DFT results

wurtzite GaN (P63mc), Li on Ga's site next to Mn on Ga's site, charge 0, spin 1, about Cs symmetry, nucleus: Ga with 4 N at 1.92 to 2.03 Å, 3.19 Å from the atom with the most spin, mean of 2 alike
functional: PBEsol on HSE06 geometries
quadrupole coupling eQVzz/h of ⁶⁹Ga: 22.3 MHz
net spin on the atom (in its Voronoi cell): 0.010 electrons

β-Ga2O3, substitutional rhenium impurity at the gallium site, charge +2, spin 1, on the Ga site with 6 O at a mean 2.00 Å, about C1 symmetry, nucleus: Ga with 4 O at 1.81 to 1.92 Å, 3.41 Å from the atom with the most spin
functional: PBEsol on HSE06 geometries
quadrupole coupling eQVzz/h of ⁶⁹Ga: 31.1 MHz
net spin on the atom (in its Voronoi cell): 0.010 electrons

GaInO4Zn (P2/m, monoclinic), substitutional manganese impurity at the gallium site, Ga and Zn ordered in rows, charge -1, spin 5/2, about Cs symmetry, nucleus: Ga with 5 O at 1.84 to 2.22 Å, 3.33 Å from the atom with the most spin, mean of 2 alike
functional: PBEsol on HSE06 geometries
remark: the sign means little, as η is near 1
quadrupole coupling eQVzz/h of ⁶⁹Ga: 15.2 MHz

c-In2O3, substitutional gallium impurity at the indium site complexed with a substitutional nitrogen impurity at the oxygen site, charge 0, spin 1/2, on the In site with 6 O at a mean 2.19 Å, about C1 symmetry, nucleus: Ga with 4 O at 1.97 to 2.25 Å and 1 N at 2.00 Å, part of the defect, 2.0 Å from the atom with the most spin
functional: DD-PBE0 on HSE06 geometries
quadrupole coupling eQVzz/h of ⁶⁹Ga: -18.8 MHz
net spin on the atom (in its Voronoi cell): -0.009 electrons

HfO4Zr (Pc, monoclinic), substitutional gallium impurity at the hafnium site complexed with a substitutional yttrium impurity at the hafnium site, polar orthorhombic phase, Hf and Zr in alternate (001) planes, charge -1, spin 1/2, about C1 symmetry, nucleus: Ga with 6 O at 1.95 to 2.10 Å, part of the defect, 1.95 Å from the atom with the most spin
functional: PBEsol on HSE06 geometries
remark: a lower, rearranged state exists; the sign means little, as η is near 1
quadrupole coupling eQVzz/h of ⁶⁹Ga: -14.4 MHz